Computed values

| Crystal | Space group | Method | Magnetization M [μ_B/atom] |
|---|---|---|---|
| TlCsF2 | C2/c | r2SCAN+rVV10 | 0.00 |
| NaCa4B3O9 | Pm | DFT-r2SCAN | 0.00 |